First-principles data

formula & symmetry & case & method & remark & result \\
\hline
MgYCu2 & Fm-3m & - & DFT-LDA & - & DOS near E$_F$ (about ±0.2 eV) 0.791 states/eV per atom; ⟨v$_F$⟩ 4.429 10⁵ m/s; G$_H$ 26.47 GPa; Young's modulus E in the Hill approximation 71.95 GPa; C$_{11}$ 119.9 GPa; C$_{12}$ 68.00 GPa \\
tetragonal SrMgAu$_2$Sn & No. 119 & - & r²SCAN & - & DOS near E$_F$ (about ±0.2 eV) 0.503 states/eV per atom \\
orthorhombic BaPdZn$_2$Ga & No. 44 & under 2 GPa pressure & GGA-PBEsol & - & DOS near E$_F$ (about ±0.2 eV) 0.506 states/eV per atom \\
SrZn5 & F-43m & - & WC & - & DOS near E$_F$ (about ±0.2 eV) 0.366 states/eV per atom \\
B2 NiMn & Pm-3m & +3% uniaxial strain along [001] & GGA-PBEsol & - & DOS near E$_F$ (about ±0.2 eV) 0.745 states/eV per atom; ⟨v$_F$⟩ 3.359 10⁵ m/s; spin polarization P close to the Fermi level -60.50 %; max. atomic spin moment m$_s$ 3.435 μ_B; ΔE vs. the undeformed cell 0.638 meV atom⁻¹; σ$_{uniaxial}$ (tensile > 0) 0.987 GPa \\
tetragonal Sc$_2$HfIn$_3$ & No. 123 & - & HSE & - & DOS near E$_F$ (about ±0.2 eV) 0.660 states/eV per atom \\
NbRu2 & P63/mmc & - & GGA-PBEsol & - & DOS near E$_F$ (about ±0.2 eV) 1.036 states/eV per atom; G$_H$ 74.35 GPa; Young's modulus E in the Hill approximation 204.1 GPa; C$_{11}$ 377.4 GPa; C$_{12}$ 244.2 GPa; C$_{13}$ 171.2 GPa \\
CSi3 & P-6m2 & - & optPBE-vdW & - & DOS near E$_F$ (about ±0.2 eV) 0.133 states/eV per atom \\
hexagonal BaRh$_3$B$_2$ & No. 191 & biaxially strained by +2% in the (0001) plane & HSE & - & DOS near E$_F$ (about ±0.2 eV) 0.226 states/eV per atom; ΔE vs. the undeformed cell 14.23 meV atom⁻¹; mean biaxial stress (tension positive) 7.996 GPa \\
rock salt mercury sulfide & - & - & r2SCAN+rVV10 & - & DOS near E$_F$ (about ±0.2 eV) 0.422 states/eV per atom; ⟨v$_F$⟩ 5.392 10⁵ m/s \\
tetragonal Pt$_2$AuLi$_3$ & No. 123 & under 3 GPa pressure & HSE & - & DOS near E$_F$ (about ±0.2 eV) 0.197 states/eV per atom \\
tetragonal Mg$_2$Sc$_2$Pt$_4$B & No. 139 & - & GGA-PBEsol & - & DOS near E$_F$ (about ±0.2 eV) 0.457 states/eV per atom \\
gamma-CuTi-type TiAg & - & under uniaxial strain of +1.6% in the [110] direction & DFT-LDA & - & DOS near E$_F$ (about ±0.2 eV) 0.494 states/eV per atom; ⟨v$_F$⟩ 3.620 10⁵ m/s \\
tetragonal VMn$_2$ & No. 139 & - & SCAN & - & DOS near E$_F$ (about ±0.2 eV) 1.047 states/eV per atom; ⟨v$_F$⟩ 3.380 10⁵ m/s \\
tetragonal CuBiOTe & No. 129 & under uniaxial strain of +1.5% in the [100] direction & rev-vdW-DF2 & - & DOS near E$_F$ (about ±0.2 eV) 0.110 states/eV per atom \\
In7Al & Fm-3m & - & LAK & doubtful & DOS near E$_F$ (about ±0.2 eV) 0.460 states/eV per atom \\